Computed values

Task: estimate the LAK with a full core hole on r2SCAN geometries result for an O atom (neighbours Ga at 1.83 Å (which has 4 O), Zn at 1.93 Å (5 O), In at 2.05 Å (5 O)) in InGaZnO₄ quenched into the amorphous state at 3 K ps⁻¹ (pristine, quenched model 3, 1 eV broadening, energies calibrated against the measured ZnO peak) (remark: such values missed their lab check; a learned potential made the glass).
Answer: O K-edge XANES onset energy at σ = 0.25 Mb 532.11 eV, spectral centroid Ec of the oxygen K-edge absorption in the range 528 to 548 eV 538.31 eV, O K-edge XANES peak energy (peak 1 of 3) 535.4 eV, energy position of oxygen K-edge XANES peak 2 of 3 542.2 eV and O K-edge XANES peak position (peak 3 of 3) 545.5 eV